First-principles data

## wurtzite gallium nitride (space group No. 186), substitutional scandium on the gallium site, charge-neutral
DFT-r2SCAN results
off-centre shift of scandium relative to the lattice site: 0.04 Å

## zinc-blende InP (space group F-43m), Sc on In's site, neutral
DFT-r2SCAN results
off-centre shift of scandium relative to the lattice site: 0.01 Å